Calculated properties

Crystal, Symmetry, Case, Theory, Remark, Result
MgMnRh4Ga2, "P4/mmm, no. 123", "(001) facet, half a layer of MgGa termination above 2 Rh", r2SCAN, -, tensile surface stress averaged over directions 2.2 N/m
YNiGe, "Pnma, no. 62", "(100) facet, Y termination above NiGe", r2SCAN, -, work function 2.42 eV
stibiocolumbite (NbSbO4), -, Sn on the Sb site (Sn_Sb), r2SCAN with HSE06 band edges, further charges may be stable, emission width at 300 K (electron capture at charge 0) 0.63 eV
K3Na2SnP3, "Cmce, no. 64", "Na monovacancy (V_Na), 8d site (0.08, 0, 0)", HSE06, further charges may be stable, transition level above valence band (0/-1) 0.34 eV; transition level below conduction band (0/-1) 1.48 eV